Computed values

| Formula | Symmetry | System | Method | Ta–N nearest-neighbour bond length for charge -1 [Å] | Magnitude of the Ta displacement from its lattice site for defect charge -1 [Å] | Ta–N nearest-neighbour bond length for charge -2 [Å] | Magnitude of the Ta displacement from its lattice site for defect charge -2 [Å] | Ta–N nearest-neighbour bond length for charge -3 [Å] | Magnitude of the Ta displacement from its lattice site for defect charge -3 [Å] |
|---|---|---|---|---|---|---|---|---|---|
| Si2CN4 | Aea2 | Ta on C's site | r2SCAN | 1.85 | 1.24 | 1.85 | 1.25 | 1.84 | 1.31 |